NiTiF6 in P-31m
functional: r2SCAN+rVV10
theoretical density: 3.79 g/cm^3
cohesive energy E_c: 4.97 eV atom⁻¹

ZnAl3O5 in P21/c
functional: r2SCAN
theoretical density: 4.55 g/cm^3
decomposition energy (negative if stable): 60 meV atom⁻¹
cohesive energy E_c: 5.84 eV atom⁻¹

Ge2WO5 in P1
functional: r2SCAN
theoretical density: 5.69 g/cm^3
decomposition energy (negative if stable): 78 meV atom⁻¹
cohesive energy E_c: 5.51 eV atom⁻¹

KMnSb in P4/nmm
functional: r2SCAN+rVV10
theoretical density: 4.13 g/cm^3
decomposition energy (negative if stable): -165 meV atom⁻¹
cohesive energy E_c: 2.94 eV atom⁻¹

TiTa2O7 in P21/c, NM calculation
functional: r2SCAN+rVV10
theoretical density: 7.64 g/cm^3
cohesive energy E_c: 7.35 eV atom⁻¹

SrNbWTe5 in P-1
functional: r2SCAN
theoretical density: 7.06 g/cm^3
decomposition energy (negative if stable): 90 meV atom⁻¹
cohesive energy E_c: 4.11 eV atom⁻¹
density of states at the Fermi level: 0.29 per eV per atom

CuNiHfO4 in Pc
functional: r2SCAN+U
theoretical density: 7.99 g/cm^3
decomposition energy (negative if stable): 59 meV atom⁻¹

pure-silica chabazite (SiO2)
functional: r2SCAN+rVV10
theoretical density: 1.52 g/cm^3
decomposition energy (negative if stable): 50 meV atom⁻¹
cohesive energy E_c: 6.51 eV atom⁻¹
experiment: SiO2 (hexagonal): density = 2650 kg/m³, or 2.65 g/cm³ (298 K); SiO2 (quartz, P3121): cohesive energy = 1851 kJ/mol (0 K)

Hf3BN5 in P3
functional: r2SCAN
theoretical density: 9.01 g/cm^3
decomposition energy (negative if stable): 190 meV atom⁻¹
cohesive energy E_c: 7.04 eV atom⁻¹
density of states at the Fermi level: 0.05 per eV per atom

Ba3LaCuAs4 in P21/m
functional: r2SCAN
theoretical density: 5.32 g/cm^3
decomposition energy (negative if stable): 76 meV atom⁻¹
cohesive energy E_c: 4.04 eV atom⁻¹

TiCrPt4 in Pmmm
functional: PBEsol
theoretical density: 16.82 g/cm^3
decomposition energy (negative if stable): 117 meV atom⁻¹
density of states at the Fermi level: 0.66 per eV per atom

ZrCoPd2 in P3m1
functional: r2SCAN
theoretical density: 10.02 g/cm^3
decomposition energy (negative if stable): 89 meV atom⁻¹
cohesive energy E_c: 5.20 eV atom⁻¹
density of states at the Fermi level: 0.42 per eV per atom

La16Ti11ReO48 in R-3
functional: r2SCAN+U
theoretical density: 6.53 g/cm^3
decomposition energy (negative if stable): 21 meV atom⁻¹

BiMoS3 in P1
functional: r2SCAN+rVV10
theoretical density: 5.88 g/cm^3
decomposition energy (negative if stable): 42 meV atom⁻¹
cohesive energy E_c: 4.26 eV atom⁻¹
density of states at the Fermi level: 0.03 per eV per atom

CoGaSn2Sb3 in P1
functional: r2SCAN+rVV10
theoretical density: 6.51 g/cm^3
decomposition energy (negative if stable): 70 meV atom⁻¹
cohesive energy E_c: 3.39 eV atom⁻¹
density of states at the Fermi level: 0.14 per eV per atom

MnRhO2(SeO3) in P-1
functional: r2SCAN+U+rVV10
theoretical density: 5.53 g/cm^3
decomposition energy (negative if stable): 102 meV atom⁻¹
density of states at the Fermi level: 0.18 per eV per atom

B2SeS2 in P21/c
functional: r2SCAN+rVV10
theoretical density: 2.61 g/cm^3
decomposition energy (negative if stable): 22 meV atom⁻¹
cohesive energy E_c: 4.66 eV atom⁻¹

Sr2MnOS3 in P1
functional: r2SCAN
theoretical density: 3.55 g/cm^3
decomposition energy (negative if stable): 59 meV atom⁻¹
cohesive energy E_c: 4.66 eV atom⁻¹

Na4LiV2MnH12 in P4/mmm
functional: r2SCAN+rVV10
theoretical density: 2.19 g/cm^3
cohesive energy E_c: 2.60 eV atom⁻¹
density of states at the Fermi level: 0.291 per eV per atom

MgTi2Au in F-43m
functional: r2SCAN
theoretical density: 7.59 g/cm^3
decomposition energy (negative if stable): 135 meV atom⁻¹
cohesive energy E_c: 3.89 eV atom⁻¹
density of states at the Fermi level: 0.28 per eV per atom

Co2CrGe in Fm-3m
functional: r2SCAN+rVV10
theoretical density: 8.83 g/cm^3
decomposition energy (negative if stable): -14 meV atom⁻¹
cohesive energy E_c: 4.57 eV atom⁻¹
density of states at the Fermi level: 0.48 per eV per atom

Ni2Pd7Te in P-3
functional: PBEsol
theoretical density: 11.37 g/cm^3
decomposition energy (negative if stable): 58 meV atom⁻¹
density of states at the Fermi level: 1.22 per eV per atom

MnCoAs in F-43m
functional: r2SCAN
theoretical density: 7.37 g/cm^3
cohesive energy E_c: 3.86 eV atom⁻¹
density of states at the Fermi level: 0.576 per eV per atom

Sr3NiO5 in P4/mmm
functional: r2SCAN
theoretical density: 5.38 g/cm^3
decomposition energy (negative if stable): 50 meV atom⁻¹
cohesive energy E_c: 5.05 eV atom⁻¹
density of states at the Fermi level: 0.49 per eV per atom